[r2SCAN+rVV10] zinc blende ZnO doped with 25% Cd on the cation sites, stress-free, Zn36Cd12O48 SQS supercell, one configuration: mean Bader charge of Zn = 1.28 e, mean Bader charge of Cd = 1.20 e, mean Bader charge of O = -1.26 e
[r2SCAN+rVV10] zinc-blende-type Zn0.67Mg0.33O alloyed with Sn, with cation-site fractions of 2.08% Sn and 2.08% compensating vacancies, stress-free, Zn30Mg16SnO48 SQS supercell, one configuration: mean Bader charge of Zn = 1.27 e, mean Bader charge of Mg = 1.73 e, mean Bader charge of Sn = 2.36 e, mean Bader charge of O = -1.42 e
[r2SCAN+rVV10] O-deficient, Zn-doped monoclinic Hf0.5Zr0.5O2 (P21/c), 6.25% of cation sites holding Zn and 3.12% of O sites empty for charge neutrality, stress-free, Hf15Zr15Zn2O62 SQS supercell, one configuration: mean Bader charge of Zn = 1.38 e, mean Bader charge of Hf = 2.72 e, mean Bader charge of Zr = 2.67 e, mean Bader charge of O = -1.35 e
[r2SCAN+rVV10] tetragonal (P42/nmc) Hf0.5Zr0.5O2 with Zn on 3.12% of the cation sites and compensating vacancies on 1.56% of the O sites, clamped to the polar phase's (001) plane at -2% biaxial strain, in its own lowest orientation, one quasi-random Zr16Hf15ZnO63 cell: mean Bader charge of Zn = 1.36 e, mean Bader charge of Hf = 2.73 e, mean Bader charge of Zr = 2.69 e, mean Bader charge of O = -1.36 e
[r2SCAN+rVV10] layered hexagonal (held flat) Zn0.67Mg0.33O with Y on 8.33% of the cation sites and compensating vacancies on 4.17% of the cation sites, stress-free, one quasi-random Zn26Mg16Y4O48 cell: mean Bader charge of Zn = 1.30 e, mean Bader charge of Mg = 1.74 e, mean Bader charge of Y = 2.15 e, mean Bader charge of O = -1.46 e
[r2SCAN+rVV10] wurtzite ZnO with Mg on 25% of the cation sites, stress-free, one quasi-random Zn36Mg12O48 cell: mean Bader charge of Zn = 1.28 e, mean Bader charge of Mg = 1.73 e, mean Bader charge of O = -1.39 e
[r2SCAN+rVV10] wurtzite ZnO with Mg on 16.7% of the cation sites, (0001) film at +2% biaxial strain, one quasi-random Zn40Mg8O48 cell: mean Bader charge of Zn = 1.28 e, mean Bader charge of Mg = 1.74 e, mean Bader charge of O = -1.36 e
[r2SCAN+rVV10] wurtzite ZnO with 8.33% Na and 8.33% Al on the cation sublattice, stress-free, Zn40Na4Al4O48 SQS supercell, one configuration: mean Bader charge of Zn = 1.28 e, mean Bader charge of Na = 0.85 e, mean Bader charge of Al = 2.56 e, mean Bader charge of O = -1.36 e